Computed values

| Formula | Symmetry | Case | Functional | Remark | Result |
|---|---|---|---|---|---|
| Ni2AgCuIn8 (1 1 0) | P422, #89 | 13.9 Å thick | BEEF-vdW | - | DOS near EF (about ±0.2 eV) 0.508 states/eV per atom |
| IrRhNi2Al4 (11-20) | R-3m, #166 | 10.4 Å thick | vdW-DF2 | doubtful: it includes the strain energy of another functional's geometry | surface energy σ 0.92 J/m² |